[r2SCAN+rVV10] 2H-MoTe2 (P63/mmc) with 12.5% of the Mo atoms replaced by V (1.6×10²¹ cm⁻³), bulk layered crystal, periodic array of neutral dopants, at the undoped r2SCAN+rVV10 lattice, site symmetry -6m2 (remark: not checked against measurements): mean nearest-neighbour distance of vanadium = 2.680 angstrom, shift of V away from its nominal lattice site = 0.00 angstrom, M_tot per dopant = 0.91 Bohr magnetons, ⟨dNN⟩ of the replaced atom in the pure host = 2.722 angstrom